DFT results

CsLi(N3)(OH) [#62] / r²SCAN / magnetic moment: 0.0 μB/atom